Computed values

[hybrid DFT (HSE06)] (001)-oriented Y₂GeSb surface (space group Cmcm), d_slab = 8.2 Å: density of states within about 0.2 eV of the Fermi energy = 0.262 states/eV per atom
[DFT (r2SCAN)] (110)-oriented PtCoIr₂ surface (space group P4mm), d_slab = 3.8 Å: density of states within about 0.2 eV of the Fermi energy = 1.263 states/eV per atom, near-E_F spin polarization = 5.90 %, largest single-site spin moment (m_max) = 2.092 Bohr magnetons
[DFT (r2SCAN)] CoAl2Si2 (space group C2/m), (010) surface, 5.5 Å film: density of states within about 0.2 eV of the Fermi energy = 0.378 states/eV per atom
[HSE03] (11-20)-oriented NiCo₃ surface (space group R-3m), d_slab = 7.3 Å: density of states within about 0.2 eV of the Fermi energy = 0.263 states/eV per atom, near-E_F spin polarization = 12.25 %, largest single-site spin moment (m_max) = 2.198 Bohr magnetons
[DFT-PBEsol] (001)-oriented In₃Se₂S₂ surface (space group C2/m), d_slab = 19.9 Å: density of states within about 0.2 eV of the Fermi energy = 0.207 states/eV per atom
[DFT-PBEsol] (11-20)-oriented CuYP surface (space group P-6m2), d_slab = 7.8 Å: density of states within about 0.2 eV of the Fermi energy = 0.729 states/eV per atom
[DFT (r2SCAN)] Au₄PdSc, (010) surface slab, around 9 Å in thickness, indices relative to the ordered structure's axes, outermost Au exchanged for Cu: density of states within about 0.2 eV of the Fermi energy = 0.498 states/eV per atom
[DFT (LDA)] Y2C (space group Fd-3m), (001) surface, 5.1 Å film: density of states within about 0.2 eV of the Fermi energy = 0.894 states/eV per atom
[MS-B86bl] KRh2P2 (space group I4/mmm), (100) surface, 5.8 Å film: density of states within about 0.2 eV of the Fermi energy = 0.698 states/eV per atom
[DFT-PBEsol] AuBa₃ (space group R-3m): density of states within about 0.2 eV of the Fermi energy = 1.033 states/eV per atom, Fermi velocity averaged over the Fermi surface = 2.706 10⁵ m/s, Hill shear modulus = 5.62 GPa, Hill-averaged Young's modulus = 14.56 GPa, elastic tensor component C11 = 23.93 GPa, elastic tensor component C12 = 7.07 GPa
[DFT (r2SCAN)] (11-20)-oriented NbTiZr₂N₄ surface (space group P-6m2), d_slab = 6.1 Å: density of states within about 0.2 eV of the Fermi energy = 0.383 states/eV per atom
[DFT (r2SCAN)] NiSe (space group P-3m1), sheet, 1 layer: density of states within about 0.2 eV of the Fermi energy = 0.743 states/eV per atom